{"formula": "LaPtInGa2", "sg": "P4/nmm", "case": "(100) surface, 6.6 Å film", "xc": "optB88-vdW", "remark": "doubtful: it includes the strain energy of another functional's geometry", "E_surf [J m-2]": 1.04}
{"formula": "tetragonal thorium chloride", "sg": "I4₁/a", "case": "(110) surface plane, 9.1 Å film", "xc": "HSE06", "E_surf [J m-2]": 0.14}
{"formula": "cubic ScZrNi₂", "sg": "Fm3̄m", "case": "(110) surface plane, 11.1 Å film", "xc": "optB86b-vdW", "remark": "doubtful: it includes the strain energy of another functional's geometry", "E_surf [J m-2]": 1.63}
{"formula": "tetragonal Ba₄SbTe₂Br", "sg": "I4/mmm", "case": "(100) surface plane, 3.4 Å film", "xc": "SCAN", "remark": "doubtful: it includes the strain energy of another functional's geometry", "E_surf [J m-2]": 0.37}
{"formula": "tetragonal U₂Rh₂In", "sg": "P4/mbm", "case": "(100) surface plane, 11.3 Å film", "xc": "r2SCAN", "remark": "doubtful: it includes the strain energy of another functional's geometry", "E_surf [J m-2]": 1.55}
{"formula": "ScZrTiAl", "sg": "P4/nmm", "case": "(100) surface, 10.4 Å film", "xc": "r2SCAN+SOC", "E_surf [J m-2]": 1.63}
{"formula": "hexagonal scandium monosulphide", "sg": "P6₃/mmc", "case": "(112̄0) surface plane, 7.2 Å film", "xc": "HSE06", "remark": "doubtful: it includes the strain energy of another functional's geometry", "E_surf [J m-2]": 1.14}
{"formula": "tetragonal MnFe₂Ni", "sg": "I4/mmm", "case": "(100) surface plane, 5.2 Å film", "xc": "HISS", "remark": "doubtful: it includes the strain energy of another functional's geometry", "E_surf [J m-2]": 0.99}
{"formula": "tetragonal Ti₂Pd₂In", "sg": "P4/mbm", "case": "(100) surface plane, 7.4 Å film", "xc": "r2SCAN", "E_surf [J m-2]": 1.83}
{"formula": "tetragonal Rb₂RuCl₅Br", "sg": "I4mm", "case": "(100) surface plane, 7.0 Å film", "xc": "SevenNet-0 (machine-learned potential)", "E_surf [J m-2]": 0.07}
{"formula": "tetragonal Zr₄CrZn₃", "sg": "P4/mmm", "case": "(110) surface plane, 11.6 Å film", "xc": "MACE-MPA-0 (machine-learned potential)", "E_surf [J m-2]": 1.63}
{"formula": "orthorhombic IrAl₃", "sg": "Pnma", "case": "(010) surface plane, 11.5 Å film", "xc": "PBEsol", "E_surf [J m-2]": 1.64}
{"formula": "cubic PuRh₃", "sg": "Pm3̄m", "case": "(111) surface plane, 9.1 Å film", "xc": "HSE06", "remark": "doubtful: it includes the strain energy of another functional's geometry", "E_surf [J m-2]": 1.28}
{"formula": "BaPdZn2", "sg": "R3m", "case": "(11-20) surface, 8.8 Å film", "xc": "MACE-MPA-0 (machine-learned potential)", "E_surf [J m-2]": 0.66}
{"formula": "cubic Cs₂PoI₆", "sg": "Fm3̄m", "case": "(111) surface plane, 13.5 Å film", "xc": "PBEsol", "E_surf [J m-2]": 0.06}
{"formula": "Ca3PdIn3Sn2", "sg": "P-62m", "case": "(10-10) surface, 13.1 Å film", "xc": "PBEsol", "E_surf [J m-2]": 0.81}
{"formula": "trigonal Pd₂In₃", "sg": "P3̄m1", "case": "(112̄0) surface plane, 6.8 Å film", "xc": "SCAN+rVV10", "remark": "doubtful: it includes the strain energy of another functional's geometry", "E_surf [J m-2]": 1.08}
{"formula": "La4Bi2AsN2", "sg": "C2/m", "case": "(010) surface, 8.3 Å film", "xc": "HSE06", "remark": "doubtful: it includes the strain energy of another functional's geometry", "E_surf [J m-2]": 0.72}
{"formula": "hexagonal HfPtAl", "sg": "P6̄2m", "case": "(101̄0) surface plane, 18.4 Å film", "xc": "HSE06", "remark": "doubtful: it includes the strain energy of another functional's geometry", "E_surf [J m-2]": 2.30}
{"formula": "monoclinic CdZnSSe", "sg": "Pm", "case": "(010) surface plane, 18.1 Å film", "xc": "PBEsol", "E_surf [J m-2]": 0.32}
{"formula": "tetragonal AgCu₄", "sg": "P4/nmm", "case": "(001) surface plane, 17.1 Å film", "xc": "HSE06", "remark": "doubtful: it includes the strain energy of another functional's geometry", "E_surf [J m-2]": 0.83}
{"formula": "rhombohedral zinc hexafluorostannate", "sg": "R3̄", "case": "(101̄0) surface plane, 6.0 Å film", "xc": "PBEsol", "E_surf [J m-2]": 0.49}
{"formula": "Y2PdGa", "sg": "P4/mmm", "case": "(110) surface, 7.4 Å film", "xc": "r2SCAN+SOC", "E_surf [J m-2]": 1.16}
{"formula": "Cu2SnTe3", "sg": "Imm2", "case": "(010) surface, 19.3 Å film", "xc": "r2SCAN+SOC", "E_surf [J m-2]": 0.30}